Calculated properties

## Ta2Nb3Pt (Cmmm)
PBEsol results
formation energy: -0.23 eV per atom

## Pt₃AgIn₂ (P4/mmm, No. 123)
r2SCAN results
formation energy: -0.34 eV per atom